Simulation summary

[PBEsol] Pb10S9Se [C2/m]: calculated E_LUMO − E_HOMO = 0.179 eV
[PBEsol] CGaMnV [P-3m1], point defect Ti_Mn, substituted fraction x = 1/8: lattice constant a = 2.891 Å, lattice parameter c = 12.53 Å, mean distance between the dopant and its 3 nearest neighbours = 2.067 Å, lattice volume change on a per-atom basis = 0.844 %
[r2SCAN] YFeO3 orthoferrite (001), 10.3 Å slab (remark: doubtful): surface energy γ = 1.34 J/m2
[r2SCAN] Hg2In3Li3S8 [P-4]: conduction-band effective mass = 0.23 mₑ
[HSE06+D3(BJ)] Nb2PdS6 [C2/m], point defect Te_S (site 2 of 3), substituted fraction x = 1/18: energy of substitution = 1.13 eV
[HSE06] HfMg3N6Ti2 (010) [C2/m], 9.2 Å slab: electron affinity (EA) = 2.87 eV
[r2SCAN] Mo2Ta3W4 [P-3m1]: density of states within about 0.2 eV of the Fermi energy = 0.419 states/eV per atom
[PET-OMat-S (machine-learned potential)] ordered Ba2AsCl0.5I0.5 [P2/m], point defect Br_Cl, substituted fraction x = 1/4: energy of substitution = 0.35 eV